DFT results

According to r2SCAN+rVV10, C8H18As2O4 (space group No. 12) (remark: doubtful) has a hole conductivity effective mass (directional harmonic mean) of 3.984 m₀.

At the r2SCAN meta-GGA level, Co3Ni3GeSi5 (space group No. 25) (-1% (001) biaxial strain) shows a magnetic moment of 0.13 μB per atom.

According to r2SCAN meta-GGA, Sc2TiO (space group P63/mmc) (on the lattice of Sc2ZrO) has a calculated energy gap of 0.00 eV.

At the SevenNet-0 (machine-learned potential) level, Ag2FeGeSe4 (space group No. 31) (remark: not the ground state) shows a K0 of 35 GPa.

According to DFT (PBEsol), Pt5Al6 (space group No. 71) (at the lattice parameters of Ni5Al6) has a reflectivity R(λ = 589 nm) of 52.81 %, an index of refraction at 589 nm of 2.287, an extinction coefficient k at 589 nm of 2.930, an index of refraction at 193 nm of 2.035 and an extinction coefficient k at 193 nm of 1.523.

At the HISS level, Fe2NiSn (space group No. 123) (at the lattice parameters of Ir2NiSn) shows a lowest optical-branch frequency at the BZ center (negative for an imaginary mode) of 106.0 cm⁻¹.

At the DD-r2SCANH level, C14H12O8S4 (space group No. 2) (ε_[001] = -0.5%, uniaxial) shows a calculated minimum direct band gap of 2.784 eV.

At the MS-PBEl level, Cd2NiO3 (space group P-3m1) (spins up-up-down-down) shows a magnetic moment of 0.00 μB per atom.